Computed values

We ran ωB97M-V//ωB97X-D3(BJ) on the gas-phase dissociative ionization e⁻ + TiCl4(NMe3) → TiCl3(NMe3) + Cl⁺ + 2 e⁻ (remark: not checked against measurements) and found that its thermodynamic threshold (T = 0 K) is 15.76 eV.